First-principles data

rhombohedral BaGeO (R-3m) by vdW-DF2 -> density of states within about 0.2 eV of the Fermi energy 0.513 states/eV per atom
rhombohedral LiSrP (R-3m) by DFT (r2SCAN) (remark: doubtful) -> electron effective mass m* 0.27 m_e
rhombohedral SnGeSb2S5 (R3m) by r2SCAN+rVV10 (remark: without LO-TO splitting) -> highest phonon wavenumber at q = 0 (without LO–TO splitting) 304 cm⁻¹
tetragonal ScZrRuAu (P4mm) by MACE-MPA-0 (machine-learned potential) -> E_form -0.66 eV per atom